{"compound": "(001) Ag₃SnTe₄ surface", "space_group": "No. 121", "method": "r2SCAN", "vacuum work function [eV]": 5.47}
{"compound": "(202̄1) Co₃Ga₂Y surface", "space_group": "No. 191", "method": "r2SCAN", "vacuum work function [eV]": 4.24}
{"compound": "(011̄2) L1₁-ordered CuPt surface", "method": "r2SCAN", "vacuum work function [eV]": 5.31}
{"compound": "Ba2Ru3O10", "space_group": "C2/m", "system": "(110) surface", "method": "r2SCAN", "vacuum work function [eV]": 5.78}